Simulation summary

Compound, Functional, Remark, BDE at 298 K [kJ mol⁻¹], Gibbs free energy of reaction at 298 K and 1 bar [kJ mol⁻¹], Gibbs free energy of reaction at 500 K and 1 bar [kJ mol⁻¹], Gibbs free energy of reaction at 700 K and 1 bar [kJ mol⁻¹]
gas-phase reaction NiCl2(PMe3)2 → NiCl(PMe3)2 + Cl, ωB97M-V//PBE0-D3(BJ), a ground state's spin is unsure, 329.4, 280, 247, 216